With DFT (r2SCAN), we obtain for helium trapped by the zirconium vacancy in ZrN (Fm-3m) (He in 6-fold N coordination) a lowest of the three local vibrational mode energies of He (host atoms fixed) of 55 meV, a second-lowest of the three local vibrational mode energies of He (host atoms fixed) of 55 meV and an energy of the highest of the three local vibrational modes of He in a frozen host lattice of 55 meV.
With DFT (r2SCAN), we obtain for the He interstitial in WSi2 (I4/mmm) (ground-state configuration, He adjacent to 4 Si) a lowest of the three local vibrational mode energies of He (host atoms fixed) of 95 meV, a second-lowest of the three local vibrational mode energies of He (host atoms fixed) of 100 meV and an energy of the highest of the three local vibrational modes of He in a frozen host lattice of 100 meV.
Calculations on interstitial He (He_i) diffusion in IrSi (Pnma) (He replacing Si by kick-out, maximum-energy transition state for migration along [010], coordination of He: 4 Si + 6 Ir, host Si shifted off lattice sites) with DFT (r2SCAN) yield an energy ħω of the lower of the two He modes transverse to the diffusion path (frozen lattice) of 72 meV and a ħω of He (stiffer of two modes perpendicular to the path, fixed host) of 89 meV.
With DFT (r2SCAN), we obtain for helium trapped by the nickel vacancy in Ni2Al3 (P-3m1) (He coordination: 8 Al + 5 Ni) a lowest of the three local vibrational mode energies of He (host atoms fixed) of 48 meV, a second-lowest of the three local vibrational mode energies of He (host atoms fixed) of 65 meV and an energy of the highest of the three local vibrational modes of He in a frozen host lattice of 69 meV.